Calculated properties

PET-OMAD-S (machine-learned potential) gives a (010)-oriented ordered WGe<sub>0.5</sub>Si<sub>1.5</sub> surface (space group #38) (t<sub>film</sub> = 6.9 Å) a surface energy of 2.12 J/m^2. LDA predicts that the (001) surface of V4GaS8 (space group F-43m) (14.4 Å film) has a net magnetic moment μ of 0.09 Bohr magnetons per atom. GGA-PBEsol gives LaPt<sub>2</sub>Si<sub>2</sub> (space group #129) an electronic DOS in a window of about ±0.4 eV centered on the Fermi energy of 0.488 states/eV per atom. PBE+D3(BJ) predicts that Cl replacing Se (ClSe) in ordered GaTe<sub>0.5</sub>Se<sub>0.5</sub> (space group #160) ((0001) biaxial strain ε<sub>∥</sub> = -1% (ordered-cell indexing), 7.69% Cl) has a lattice parameter a of 3.899 Å, a unit-cell edge length c of 24.41 Å, an average distance from the dopant site to its 3 nearest neighbors of 2.603 Å and a change in average atomic volume of -0.302 %. GGA-PBEsol gives a neutral Ge vacancy (site 2 of 2) in Si3CGe2 (space group P3m1) (24-atom cell) an average outward displacement of the defect's nearest neighbors of -0.483 Å and a maximum host-atom displacement Δr<sub>max</sub> of 0.501 Å. HSE06@PBE gives rutile tin dioxide a computed smallest valence-to-conduction band gap at the same k-point of 2.753 eV. In the lab, SnO2 (P42/mnm) shows a band gap of 3.5 eV (rutile). GGA-PBEsol gives neutral interstitial B (B<sub>i</sub>) in Nb<sub>2</sub>CN (space group #164) (48-atom simulation cell) a maximum host-atom displacement Δr<sub>max</sub> of 0.399 Å. optB88-vdW gives Ge substituting for Zr in rutile-type ZrO2 (space group P42/mnm) (1 in 8) (remark: doubtful: it includes the strain energy of another functional's geometry) a substitution energy E<sub>sub</sub> of 6.44 eV.